Computed values

Cs2Pb2Br3I3 in Cmmm (+1.5% biaxial strain in the (010) plane, other dimensions held) was studied in PBEsol, where its effective mass of electrons equals 0.17 mₑ. Within GLLB-SC, ordered Si0.25Ge0.75O2 in C2 is found to have an effective mass of electrons of 0.59 mₑ. Pb3ZrHfSnO9 in Pm was studied in rSCAN (remark: doubtful), where its effective mass of electrons equals 0.37 mₑ. ordered Ga1.5Al0.5O3 in Cm was studied in PBE+D3(BJ), where its effective mass of electrons equals 0.26 mₑ. Within PBEsol, SnO2 in P6222 is found to have an effective mass of electrons of 0.36 mₑ. In the lab, SnO2 (P42/mnm) shows an electron mass of 0.3 m_e (density-of-states). Within r2SCAN+SOC, SnWO5 in Pmc2_1 (uniaxial strain ε = -2% along [001]) is found to have an effective mass of electrons of 1.26 mₑ. Within PBE, HfZrTiO6 in P3m1 is found to have an effective mass of electrons of 2.02 mₑ. In4BSc3N8 in P3m1 was studied in LDA, where its effective mass of electrons equals 0.20 mₑ. Within GLLB-SC, CsKH6SnO6 in R3 ((0001) biaxial strain, ε = +3%) is found to have an effective mass of electrons of 0.53 mₑ. GaBNP in P-6m2 ((0001) biaxial strain, ε = +0.5%) was studied in LDA, where its effective mass of electrons equals 0.20 mₑ. Zn3S2Se in P3m1 (-2.4% biaxial strain in the (11-20) plane) was studied in PBE+D3(BJ), where its effective mass of electrons equals 0.15 mₑ. Within PBE+D3, orthorhombic SiS2 in Ibam (-0.75% uniaxial strain along [010]) is found to have an effective mass of electrons of 0.94 mₑ. Within GLLB-SC, orthorhombic CaBr2 is found to have an effective mass of electrons of 0.36 mₑ. InSc3AlN5 in Cm was studied in MS2, where its effective mass of electrons equals 0.50 mₑ. ordered Hf0.5Zr0.5GeO4 in I-4 ((001) biaxial strain, ε = +1%) was studied in PBE, where its effective mass of electrons equals 0.82 mₑ. A nanosheet of SnBiSbTe4 (εyy = +3%, other strain components zero, y in-plane and ⊥ shortest lattice vector) was studied in LDA, where its effective mass of electrons equals 0.10 mₑ. Li4Cl3Br in C2/m (+1.2% biaxial strain in the (010) plane) was studied in PBEsol, where its effective mass of electrons equals 0.44 mₑ. Within PBE, AlB4N5 in R3m (-2% biaxial strain in the (10-10) plane) is found to have an effective mass of electrons of 0.49 mₑ. ScTaCl8 in P2 was studied in LAK, where its effective mass of electrons equals 2.97 mₑ. LiNbO3-type LiTaO3 ((0001) biaxial strain, ε = +1.2%) was studied in GLLB-SC (remark: doubtful), where its effective mass of electrons equals 1.26 mₑ. NaLaHfPbO6 in F-43m was studied in PBE, where its effective mass of electrons equals 0.40 mₑ. Within PBE, CsIF2 in R-3m is found to have an effective mass of electrons of 0.99 mₑ. cubic Cs3Sb (uniaxial strain ε = -2% along [110]) was studied in PBE+rVV10L, where its effective mass of electrons equals 0.15 mₑ. Within LDA, orthorhombic GeS (remark: doubtful) is found to have an effective mass of electrons of 0.31 mₑ. Within PBE, Na4TeO5 in P-1 (at 12 GPa) is found to have an effective mass of electrons of 0.48 mₑ. Within PBEsol, Hf3ZrO8 in P-4m2 (at 12 GPa) is found to have an effective mass of electrons of 0.88 mₑ. Within PBE+D3(BJ), BeHgZn2Te4 in C2 ((001) biaxial strain, ε = +2.4%) is found to have an effective mass of electrons of 0.08 mₑ. Within LDA, Cd2HgF6 in P-3m1 (-1.5% biaxial strain in the (0001) plane) is found to have an effective mass of electrons of 0.36 mₑ. Within LDA, AlB2N3 in Cmcm is found to have an effective mass of electrons of 0.56 mₑ. TiO2 in Fm-3m (on the lattice of ZrO2) was studied in r²SCAN, where its effective mass of electrons equals 1.09 mₑ. When unstrained TiO2 (anatase, I41/amd) is measured, the electron mass is 1 m_e (single crystal). In6TeSSe4 in Cm was studied in optB88-vdW, where its effective mass of electrons equals 0.19 mₑ. Within GLLB-SC, ScGe2SbTe5 in P3m1 is found to have an effective mass of electrons of 0.58 mₑ.